1. arsenic substituting for a threefold-coordinated silicon atom bonded to three nitrogen atoms close to the interface of SiO2 on Si3N4, distance from interface 1 into the amorphous Si3N4: 2.0 Å: TASK (remark: one site in one model; a metastable level in HSE06; the glass itself may hold the carrier; the same calculation in HSE06 missed its lab check) ε(0/-1) − E_VBM, a-Si3N4 4.13 eV